Within DFT-PBEsol, Li3IrPd2 (P-6m2) is found to have a ρel-ph (T = 300 K, lowest-resistivity direction) of 3.67 μΩ·cm, a maximum-to-minimum directional resistivity ratio of 38.22, a phonon contribution to the electrical resistivity at 77 K (Ziman formula) of 0.93 μΩ·cm, an electron momentum relaxation time at room temperature (Drude model) of 22.0 fs, an unscreened plasma energy ħω_p calculated with the PBEsol functional of 6.40 eV and a ρ(300 K) for 8 nm × 8 nm wire of 8.3 μΩ·cm.

Ag3In (P6_3/mmc, no. 194) was studied in DFT-r2SCAN, where its ρel-ph (T = 300 K, lowest-resistivity direction) equals 5.70 μΩ·cm, its maximum-to-minimum directional resistivity ratio equals 1.24, its electrical resistivity due to phonon scattering at 77 K, calculated with Ziman's formula and the r2SCAN functional equals 1.39 μΩ·cm, its temperature coefficient of resistivity (TCR) due to electron-phonon scattering at room temperature, calculated with r2SCAN equals 0.343 % per K, its electron transport lifetime τtr at room temperature (Drude model, r2SCAN) equals 11.8 fs and its r2SCAN plasma frequency equals 7.97 eV.

Within DFT-PBEsol, AcRu2Ge2 (I4/mmm) is found to have a ρel-ph (T = 300 K, lowest-resistivity direction) of 9.24 μΩ·cm, a maximum-to-minimum directional resistivity ratio of 2.92, a phonon contribution to the electrical resistivity at 77 K (Ziman formula) of 2.83 μΩ·cm, a temperature coefficient of the phonon-limited resistivity at room temperature of 0.36 % per K, an electron momentum relaxation time at room temperature (Drude model) of 19.0 fs and an unscreened plasma energy ħω_p calculated with the PBEsol functional of 3.96 eV.

Within DFT-r2SCAN, Li2Pd3Cu2 (P-3m1, no. 164) is found to have a ρel-ph (T = 300 K, lowest-resistivity direction) of 3.05 μΩ·cm, a maximum-to-minimum directional resistivity ratio of 5.26, an electrical resistivity due to phonon scattering at 77 K, calculated with Ziman's formula and the r2SCAN functional of 0.64 μΩ·cm, a temperature coefficient of resistivity (TCR) due to electron-phonon scattering at room temperature, calculated with r2SCAN of 0.367 % per K, an electron transport lifetime τtr at room temperature (Drude model, r2SCAN) of 30.2 fs and a r2SCAN plasma frequency of 6.23 eV.

Within DFT-r2SCAN, LaMg2Sb2 (P-3m1, no. 164) is found to have a ρel-ph (T = 300 K, lowest-resistivity direction) of 43.84 μΩ·cm, a maximum-to-minimum directional resistivity ratio of 12.59, an electrical resistivity due to phonon scattering at 77 K, calculated with Ziman's formula and the r2SCAN functional of 13.56 μΩ·cm, a temperature coefficient of resistivity (TCR) due to electron-phonon scattering at room temperature, calculated with r2SCAN of 0.34 % per K, an electron transport lifetime τtr at room temperature (Drude model, r2SCAN) of 7.5 fs and a r2SCAN plasma frequency of 3.21 eV.

InNbS2 (P6_3/mmc, no. 194) was studied in DFT-PBEsol, where its ρel-ph (T = 300 K, lowest-resistivity direction) equals 57.19 μΩ·cm, its maximum-to-minimum directional resistivity ratio equals 1.06, its phonon contribution to the electrical resistivity at 77 K (Ziman formula) equals 11.09 μΩ·cm, its temperature coefficient of the phonon-limited resistivity at room temperature equals 0.36 % per K, its electron momentum relaxation time at room temperature (Drude model) equals 8.1 fs and its unscreened plasma energy ħω_p calculated with the PBEsol functional equals 3.21 eV.

Zr3Bi (Pm-3n, no. 223) was studied in DFT-PBEsol, where its ρel-ph (T = 300 K, lowest-resistivity direction) equals 109.25 μΩ·cm, its maximum-to-minimum directional resistivity ratio equals 1.00, its phonon contribution to the electrical resistivity at 77 K (Ziman formula) equals 22.14 μΩ·cm, its temperature coefficient of the phonon-limited resistivity at room temperature equals 0.35 % per K, its electron momentum relaxation time at room temperature (Drude model) equals 2.7 fs and its unscreened plasma energy ħω_p calculated with the PBEsol functional equals 4.04 eV.

ThNi2Si2 (I4/mmm, no. 139) was studied in DFT-PBEsol, where its ρel-ph (T = 300 K, lowest-resistivity direction) equals 11.67 μΩ·cm, its maximum-to-minimum directional resistivity ratio equals 1.94, its phonon contribution to the electrical resistivity at 77 K (Ziman formula) equals 2.72 μΩ·cm, its temperature coefficient of the phonon-limited resistivity at room temperature equals 0.369 % per K, its electron momentum relaxation time at room temperature (Drude model) equals 13.0 fs and its unscreened plasma energy ħω_p calculated with the PBEsol functional equals 4.67 eV.

Sc2CCl (P6_3/mmc, no. 194) was studied in DFT-PBEsol, where its ρel-ph (T = 300 K, lowest-resistivity direction) equals 19.43 μΩ·cm, its maximum-to-minimum directional resistivity ratio equals 13.71, its phonon contribution to the electrical resistivity at 77 K (Ziman formula) equals 1.88 μΩ·cm, its temperature coefficient of the phonon-limited resistivity at room temperature equals 0.44 % per K, its electron momentum relaxation time at room temperature (Drude model) equals 14.8 fs and its unscreened plasma energy ħω_p calculated with the PBEsol functional equals 3.43 eV.

PtAu (R-3m) was studied in DFT-PBEsol, where its ρel-ph (T = 300 K, lowest-resistivity direction) equals 8.07 μΩ·cm, its maximum-to-minimum directional resistivity ratio equals 1.01, its phonon contribution to the electrical resistivity at 77 K (Ziman formula) equals 1.63 μΩ·cm, its temperature coefficient of the phonon-limited resistivity at room temperature equals 0.35 % per K, its electron momentum relaxation time at room temperature (Drude model) equals 15.2 fs and its unscreened plasma energy ħω_p calculated with the PBEsol functional equals 6.30 eV.

Within DFT-r2SCAN, β-zirconium monosilicide is found to have a ρel-ph (T = 300 K, lowest-resistivity direction) of 11.42 μΩ·cm, a maximum-to-minimum directional resistivity ratio of 1.31, an electrical resistivity due to phonon scattering at 77 K, calculated with Ziman's formula and the r2SCAN functional of 1.29 μΩ·cm, a temperature coefficient of resistivity (TCR) due to electron-phonon scattering at room temperature, calculated with r2SCAN of 0.403 % per K, an electron transport lifetime τtr at room temperature (Drude model, r2SCAN) of 27.1 fs and a r2SCAN plasma frequency of 3.67 eV.

Within DFT-r2SCAN, Ti3NH4 (R-3m, no. 166) is found to have a ρel-ph (T = 300 K, lowest-resistivity direction) of 15.66 μΩ·cm, a maximum-to-minimum directional resistivity ratio of 1.19, an electrical resistivity due to phonon scattering at 77 K, calculated with Ziman's formula and the r2SCAN functional of 1.30 μΩ·cm, a temperature coefficient of resistivity (TCR) due to electron-phonon scattering at room temperature, calculated with r2SCAN of 0.449 % per K, an electron transport lifetime τtr at room temperature (Drude model, r2SCAN) of 13.5 fs and a r2SCAN plasma frequency of 4.55 eV.

RhCuGaAl (Cmme, no. 67) was studied in DFT-PBEsol, where its ρel-ph (T = 300 K, lowest-resistivity direction) equals 15.06 μΩ·cm, its maximum-to-minimum directional resistivity ratio equals 1.43, its phonon contribution to the electrical resistivity at 77 K (Ziman formula) equals 2.22 μΩ·cm, its temperature coefficient of the phonon-limited resistivity at room temperature equals 0.38 % per K, its electron momentum relaxation time at room temperature (Drude model) equals 48.1 fs and its unscreened plasma energy ħω_p calculated with the PBEsol functional equals 2.45 eV.

Within DFT-r2SCAN, Sc2H2O (P-3m1, no. 164) is found to have a ρel-ph (T = 300 K, lowest-resistivity direction) of 9.80 μΩ·cm, a maximum-to-minimum directional resistivity ratio of 1.55, an electrical resistivity due to phonon scattering at 77 K, calculated with Ziman's formula and the r2SCAN functional of 0.61 μΩ·cm, a temperature coefficient of resistivity (TCR) due to electron-phonon scattering at room temperature, calculated with r2SCAN of 0.461 % per K, an electron transport lifetime τtr at room temperature (Drude model, r2SCAN) of 20.5 fs and a r2SCAN plasma frequency of 4.31 eV.

Within DFT-PBEsol, BaPdBi (P-6m2, no. 187) is found to have a ρel-ph (T = 300 K, lowest-resistivity direction) of 42.28 μΩ·cm, a maximum-to-minimum directional resistivity ratio of 6.80, a phonon contribution to the electrical resistivity at 77 K (Ziman formula) of 13.96 μΩ·cm, a temperature coefficient of the phonon-limited resistivity at room temperature of 0.34 % per K, an electron momentum relaxation time at room temperature (Drude model) of 5.3 fs and an unscreened plasma energy ħω_p calculated with the PBEsol functional of 3.95 eV.

Within DFT-PBEsol, BaPt3Al2 (P6/mmm) is found to have a ρel-ph (T = 300 K, lowest-resistivity direction) of 7.80 μΩ·cm, a maximum-to-minimum directional resistivity ratio of 3.96, a phonon contribution to the electrical resistivity at 77 K (Ziman formula) of 3.08 μΩ·cm, a temperature coefficient of the phonon-limited resistivity at room temperature of 0.35 % per K, an electron momentum relaxation time at room temperature (Drude model) of 10.4 fs and an unscreened plasma energy ħω_p calculated with the PBEsol functional of 5.49 eV.

Li2AuZn (F-43m, no. 216) was studied in DFT-PBEsol, where its ρel-ph (T = 300 K, lowest-resistivity direction) equals 9.24 μΩ·cm, its maximum-to-minimum directional resistivity ratio equals 1.00, its phonon contribution to the electrical resistivity at 77 K (Ziman formula) equals 1.65 μΩ·cm, its temperature coefficient of the phonon-limited resistivity at room temperature equals 0.37 % per K, its electron momentum relaxation time at room temperature (Drude model) equals 9.4 fs and its unscreened plasma energy ħω_p calculated with the PBEsol functional equals 7.51 eV.

LiIrPtGa (F-43m, no. 216) was studied in DFT-PBEsol, where its ρel-ph (T = 300 K, lowest-resistivity direction) equals 2.94 μΩ·cm, its maximum-to-minimum directional resistivity ratio equals 1.00, its phonon contribution to the electrical resistivity at 77 K (Ziman formula) equals 0.52 μΩ·cm, its temperature coefficient of the phonon-limited resistivity at room temperature equals 0.36 % per K, its electron momentum relaxation time at room temperature (Drude model) equals 34.5 fs and its unscreened plasma energy ħω_p calculated with the PBEsol functional equals 6.95 eV.

Y3CS2 (P-3m1) was studied in DFT-PBEsol, where its ρel-ph (T = 300 K, lowest-resistivity direction) equals 22.23 μΩ·cm, its maximum-to-minimum directional resistivity ratio equals 1.02, its phonon contribution to the electrical resistivity at 77 K (Ziman formula) equals 2.72 μΩ·cm, its temperature coefficient of the phonon-limited resistivity at room temperature equals 0.39 % per K, its electron momentum relaxation time at room temperature (Drude model) equals 11.3 fs and its unscreened plasma energy ħω_p calculated with the PBEsol functional equals 4.41 eV.

Within DFT-PBEsol, YAlSi (Cmcm, no. 63) is found to have a ρel-ph (T = 300 K, lowest-resistivity direction) of 12.37 μΩ·cm, a maximum-to-minimum directional resistivity ratio of 2.42, a phonon contribution to the electrical resistivity at 77 K (Ziman formula) of 1.81 μΩ·cm, a temperature coefficient of the phonon-limited resistivity at room temperature of 0.39 % per K, an electron momentum relaxation time at room temperature (Drude model) of 16.6 fs and an unscreened plasma energy ħω_p calculated with the PBEsol functional of 4.19 eV.

ZrReSi (P-62m) was studied in DFT-PBEsol, where its ρel-ph (T = 300 K, lowest-resistivity direction) equals 25.75 μΩ·cm, its maximum-to-minimum directional resistivity ratio equals 2.47, its phonon contribution to the electrical resistivity at 77 K (Ziman formula) equals 4.69 μΩ·cm, its temperature coefficient of the phonon-limited resistivity at room temperature equals 0.393 % per K, its electron momentum relaxation time at room temperature (Drude model) equals 23.4 fs and its unscreened plasma energy ħω_p calculated with the PBEsol functional equals 2.22 eV.

Th2TcAl3 (R-3m, no. 166) was studied in DFT-PBEsol, where its ρel-ph (T = 300 K, lowest-resistivity direction) equals 39.70 μΩ·cm, its maximum-to-minimum directional resistivity ratio equals 1.44, its phonon contribution to the electrical resistivity at 77 K (Ziman formula) equals 9.16 μΩ·cm, its temperature coefficient of the phonon-limited resistivity at room temperature equals 0.36 % per K, its electron momentum relaxation time at room temperature (Drude model) equals 11.7 fs and its unscreened plasma energy ħω_p calculated with the PBEsol functional equals 2.89 eV.

Within DFT-PBEsol, Li4TiB4 (P-3m1, no. 164) is found to have a ρel-ph (T = 300 K, lowest-resistivity direction) of 10.19 μΩ·cm, a maximum-to-minimum directional resistivity ratio of 2.48, a phonon contribution to the electrical resistivity at 77 K (Ziman formula) of 0.99 μΩ·cm, a temperature coefficient of the phonon-limited resistivity at room temperature of 0.45 % per K, an electron momentum relaxation time at room temperature (Drude model) of 20.1 fs and an unscreened plasma energy ħω_p calculated with the PBEsol functional of 4.37 eV.

Within DFT-r2SCAN, NaAlSn (P4/nmm, no. 129) is found to have a ρel-ph (T = 300 K, lowest-resistivity direction) of 54.73 μΩ·cm, a maximum-to-minimum directional resistivity ratio of 53.92, an electrical resistivity due to phonon scattering at 77 K, calculated with Ziman's formula and the r2SCAN functional of 17.04 μΩ·cm, a temperature coefficient of resistivity (TCR) due to electron-phonon scattering at room temperature, calculated with r2SCAN of 0.35 % per K, an electron transport lifetime τtr at room temperature (Drude model, r2SCAN) of 6.5 fs and a r2SCAN plasma frequency of 3.04 eV.

Within DFT-PBEsol, PtCd2 (P4/mmm) is found to have a ρel-ph (T = 300 K, lowest-resistivity direction) of 5.00 μΩ·cm, a maximum-to-minimum directional resistivity ratio of 2.02, a phonon contribution to the electrical resistivity at 77 K (Ziman formula) of 1.31 μΩ·cm, a temperature coefficient of the phonon-limited resistivity at room temperature of 0.34 % per K, an electron momentum relaxation time at room temperature (Drude model) of 17.3 fs and an unscreened plasma energy ħω_p calculated with the PBEsol functional of 6.86 eV.

LaInBi2 (Cmcm) was studied in DFT-PBEsol, where its ρel-ph (T = 300 K, lowest-resistivity direction) equals 24.94 μΩ·cm, its maximum-to-minimum directional resistivity ratio equals 2.62, its phonon contribution to the electrical resistivity at 77 K (Ziman formula) equals 7.01 μΩ·cm, its temperature coefficient of the phonon-limited resistivity at room temperature equals 0.341 % per K, its electron momentum relaxation time at room temperature (Drude model) equals 10.5 fs and its unscreened plasma energy ħω_p calculated with the PBEsol functional equals 3.85 eV.

zirconium carbosulfide MAX phase was studied in DFT-PBEsol, where its ρel-ph (T = 300 K, lowest-resistivity direction) equals 11.23 μΩ·cm, its maximum-to-minimum directional resistivity ratio equals 1.77 and its ρ(300 K) for 8 nm × 8 nm wire equals 35.9 μΩ·cm.

OsRhIr2Al4 (P4/mmm, no. 123) was studied in DFT-PBEsol, where its ρel-ph (T = 300 K, lowest-resistivity direction) equals 2.81 μΩ·cm, its maximum-to-minimum directional resistivity ratio equals 1.06 and its ρ(300 K) for 8 nm × 8 nm wire equals 17.9 μΩ·cm.

MgB (P6_3/mmc, no. 194) was studied in DFT-PBEsol, where its ρel-ph (T = 300 K, lowest-resistivity direction) equals 5.67 μΩ·cm, its maximum-to-minimum directional resistivity ratio equals 1.91, its ρ(300 K) for 8 nm × 8 nm wire equals 19.1 μΩ·cm and its ρph(300 K) × density equals 15.6 μΩ cm g/cm³.

Within DFT-r2SCAN, SrRhSi (P4/nmm) is found to have a ρel-ph (T = 300 K, lowest-resistivity direction) of 16.58 μΩ·cm, a maximum-to-minimum directional resistivity ratio of 1.36, an electrical resistivity due to phonon scattering at 77 K, calculated with Ziman's formula and the r2SCAN functional of 3.12 μΩ·cm, a temperature coefficient of resistivity (TCR) due to electron-phonon scattering at room temperature, calculated with r2SCAN of 0.37 % per K, an electron transport lifetime τtr at room temperature (Drude model, r2SCAN) of 20.1 fs and a r2SCAN plasma frequency of 3.48 eV.

Within DFT-PBEsol, Lu2IrPd (Fm-3m, no. 225) is found to have a ρel-ph (T = 300 K, lowest-resistivity direction) of 5.88 μΩ·cm, a maximum-to-minimum directional resistivity ratio of 1.00, a phonon contribution to the electrical resistivity at 77 K (Ziman formula) of 1.20 μΩ·cm, a temperature coefficient of the phonon-limited resistivity at room temperature of 0.345 % per K, an electron momentum relaxation time at room temperature (Drude model) of 24.4 fs and an unscreened plasma energy ħω_p calculated with the PBEsol functional of 5.84 eV.

Within DFT-PBEsol, Ni2AlSi3 (P-4m2, no. 115) is found to have a ρel-ph (T = 300 K, lowest-resistivity direction) of 5.83 μΩ·cm, a maximum-to-minimum directional resistivity ratio of 1.04, a phonon contribution to the electrical resistivity at 77 K (Ziman formula) of 0.51 μΩ·cm, a temperature coefficient of the phonon-limited resistivity at room temperature of 0.42 % per K, an electron momentum relaxation time at room temperature (Drude model) of 22.9 fs and an unscreened plasma energy ħω_p calculated with the PBEsol functional of 6.01 eV.